Calculated properties

elementary step N2O* → NO* + N* on C6H6-covered Mo(110) with 1.7 preadsorbed C6H6 per nm², cell cross-section 1.75 nm^2 | RPBE//rev-vdW-DF2 (remark: the barrier may be too high, as the path starts above the reactants' lowest state; the layer rearranges into a higher form than its reference, and a lower one may exist; a lower path, on which other bonds change too, may exist; the clean surface's cell may differ in width; the clean surface's value is doubtful) | difference in gas-referenced transition-state energy between the covered and clean surfaces (covered − clean) 0.26 eV
reaction Cu(P(CH3)3)(acac)* → Cu(acac)* + P(CH3)3* on Al-terminated θ-CuAl2(001) precovered with 5.5 CH3 per nm², 1.83 nm² cell, acac: acetylacetonate | RPBE//rev-vdW-DF2 (remark: the saddle has no imaginary mode on a rigid slab; the surface itself rearranges; the layer rearranges into a higher form than its reference, and a lower one may exist; the clean surface was searched harder than the layer; the clean surface's value is doubtful; further bonds break past the saddle) | difference in gas-referenced transition-state energy between the covered and clean surfaces (covered − clean) 3.41 eV